InHf3Zr2N4 (Cm, No. 8)
functional: PET-MAD-S 1.6 (machine-learned potential)
energy of formation: -1.05 eV/atom

LaY2Fe9 (R-3m, No. 166)
functional: DFT-r2SCAN
energy of formation: 0.06 eV/atom

ScCo2BSi (I4mm, No. 107), (100) surface, t_film = 5.4 Å
functional: DFT-PBEsol
work function: 4.41 eV

aluminum tetraoxycarbide (Cmc21, No. 36), As_Al center (site 3 of 3), substituted fraction x = 1/16
functional: r²SCAN+rVV10
calculated widest gap near the Fermi level: 3.547 eV
calculated gap between filled and empty levels: 3.547 eV

NiAlP (F-43m), (110) surface, 11.5 Å film
functional: DFT-HSE06
remark: doubtful: it includes the strain energy of another functional's geometry
surface energy: 1.17 J/m2

VPdNi4 (F-43m, No. 216), N_i^{0} center, 24-atom host supercell, chemical potentials taken from the elemental phases
functional: DFT-r2SCAN
defect formation energy: 0.90 eV

La2Ni2O5 (P42/m, No. 84)
functional: DFT-r2SCAN
mean electron mass: 2.12 m_e

ordered Sc0.2In0.8N (Cm, No. 8)
functional: DFT-HSE06
calculated widest gap near the Fermi level: 1.447 eV
calculated gap between filled and empty levels: 1.447 eV

TiRhCoSn (F-43m), Zn substituting for Sn, 1 in 8
functional: DFT-PBEsol
remark: not the ground state
density of states within about 0.4 eV of the Fermi level: 0.704 states/eV per atom
spin polarisation near the Fermi level: -3.52 %
net spin moment of the cell: 12.95 μB
largest spin moment on one atom: 1.229 μB

Ba4AsSe2 (P21/m), neutral As vacancy, 28-atom cell
functional: DFT-r2SCAN
mean outward shift of the defect site's first shell of neighbours: 0.114 Å
largest shift of a host atom: 0.284 Å

ScSb3Se6 (Cm, No. 8), Se_Sb^{0} center (site 3 of 3), calculated in a cell of 30 atoms
functional: r²SCAN+D3(BJ)
mean outward shift of the defect site's first shell of neighbours: 0.125 Å
largest shift of a host atom: 0.241 Å

chalcopyrite copper aluminum diselenide, Ti_Cu center, substituted fraction x = 1/10
functional: DFT-HSE06
largest spin moment on one atom: 1.604 μB

BaSnOsO6 (C2, No. 5)
functional: DFT-r2SCAN
lattice constant a: 5.404 Å
lattice constant b: 9.360 Å
lattice constant c: 5.613 Å
density: 6.342 g/cm³
mean distance to the nearest neighbour: 2.033 Å
mean distance from Sn to its 6 nearest neighbours: 2.074 Å

Mg5YAg6 (P2/m, No. 10), (001) surface, t_film = 7.1 Å
functional: DFT-r2SCAN
work function: 3.92 eV

Sc5Si3 (P63/mcm, No. 193), Ca_Sc center (8-fold site), substituted fraction x = 1/30
functional: SCAN+rVV10
density of states within about 0.4 eV of the Fermi level: 0.589 states/eV per atom

FeZnSn2O6 (R3, No. 146), V_Fe^{0} center, calculated in a cell of 40 atoms
functional: BEEF-vdW
density of states within about 0.4 eV of the Fermi level: 0.199 states/eV per atom
spin polarisation near the Fermi level: -99.49 %
net spin moment of the cell: 14 μB
largest spin moment on one atom: 3.893 μB

TaTi2C2Si (P-3m1, No. 164), B_i^{0} center, 48-atom host supercell, chemical potentials taken from the elemental phases
functional: DFT-HSE06
remark: doubtful: it includes the strain energy of another functional's geometry
defect formation energy: 1.05 eV

Pb2CdSn2S5 (R-3m, No. 166), (11-20) surface, t_film = 4.1 Å
functional: HSE03
calculated smallest direct gap: 2.188 eV

TaAlCo2Cu2 (Imm2, No. 44)
functional: DFT-PBEsol
remark: doubtful: the cell and its end members may not have kept one structure
energy of mixing from TaAlCo4 and TaAlCu4 in the F-43m structure: -5.878 meV/atom

SrMg2In6 (Immm, No. 71), (100) surface, t_film = 4.4 Å
functional: DFT-r2SCAN
density of states within about 0.2 eV of the Fermi level: 0.300 states/eV per atom

ordered Sc0.5Al0.5N (P-4m2, No. 115)
functional: DFT-r2SCAN
elastic Debye temperature: 635.0 K

FePt3Ni4 (Immm), (010) surface, 3.7 Å film
functional: DFT-PBEsol
density of states within about 0.2 eV of the Fermi level: 1.502 states/eV per atom
spin polarisation near the Fermi level: -58.38 %
largest spin moment on one atom: 3.162 μB

Ru6NiAl7 (R-3), Zn substituting for Al (next to 1 Ni and 7 Ru), 1 in 14
functional: SOGGA
remark: doubtful: it includes the strain energy of another functional's geometry
substitution energy: 1.58 eV

wolframite-type gallium niobate, (001) surface, t_film = 9.9 Å
functional: TM
calculated smallest direct gap: 2.802 eV

Hf5Sn4 (P63/mcm), neutral Hf vacancy (7-fold site), 36-atom cell
functional: DFT-HSE06
density of states within about 0.4 eV of the Fermi level: 0.468 states/eV per atom

Ca2Co3O8 (C2/m, No. 12), Cl_O center (site 1 of 3), substituted fraction x = 1/16
functional: DFT-HSE06
remark: doubtful: the cells may be in different spin or electronic states, so their differences needn't come from the stated change
density of states within about 0.4 eV of the Fermi level: 0.001 states/eV per atom
largest spin moment on one atom: 0.957 μB

LaCuRhGe2 (I-4m2)
functional: PET-OMAD-S (machine-learned potential)
remark: without LO-TO splitting
top optical phonon: 223 cm-1

Sc3C2Sb (P63/mmc)
functional: DFT (LDA)
remark: doubtful: the average over energy may be far from the value at the Fermi level itself, and can even change the other way
density of states within about 0.4 eV of the Fermi level: 0.551 states/eV per atom

bismuth cobaltite (Pnma, No. 62)
functional: DFT-PBEsol
energy of formation: -1.11 eV/atom

Hf4Ga2S (P-1, No. 2)
functional: optB88-vdW
density of states within about 0.4 eV of the Fermi level: 0.609 states/eV per atom

Pt2PdIn4 (R-3m, No. 166)
functional: PET-OMAD-S (machine-learned potential)
shear modulus (Hill average): 19.44 GPa
Young's modulus (Hill average): 54.87 GPa
elastic constant C11: 111.9 GPa
elastic constant C12: 99.92 GPa
elastic constant C13: 87.44 GPa
elastic constant C33: 166.2 GPa

Mg2Ga5 (I4/mmm, No. 139)
functional: DFT-HSE06
density of states within about 0.4 eV of the Fermi level: 0.208 states/eV per atom